Computed values

Crystal & Symmetry & Functional & Result \\
\hline
Rb3RuOF5 & I4mm & r2SCAN & hole mass (in the ab plane) 15 m_e \\
Ca$_3$(BO$_3$)As & #194 & r2SCAN & hole mass (in the ab plane) 3.0 m_e; hole mass (along c) 1.5 m_e \\
BaSr3Bi4O12 & P1 & r2SCAN & hole mass (at 7° from [110]) 0.52 m_e; hole mass (at 8° from [1−10]) 1.4 m_e; hole mass (along c) 6.3 m_e \\
BaSmCl$_5$ & #15 & r²SCAN+rVV10 & hole mass (at 17° from a) 0.83 m_e; hole mass (at 17° from the normal to the ab plane) 1.8 m_e; hole mass (along b) 4.1 m_e \\
CeInGa$_2$I$_6$ & #146 & r²SCAN+U & hole mass (in the ab plane) 0.64 m_e; hole mass (along c) 1.8 m_e \\
KTlMgBr$_4$ & #11 & r²SCAN+rVV10 & hole mass (at 17° from the normal to the ab plane) 1.6 m_e; hole mass (along b) 1.7 m_e; hole mass (at 17° from a) 1.8 m_e \\
Na2Cu(CO3)(PO4) & P21/m & r2SCAN & hole mass (along b) 5.2 m_e; hole mass (at 3° from a) 18 m_e \\
Na2Cu2NpTe4 & P-1 & r²SCAN+rVV10 & hole mass (at 2° from a) 0.77 m_e; hole mass (at 7° from [01−1]) 4.6 m_e; hole mass (at 16° from [011]) 10 m_e \\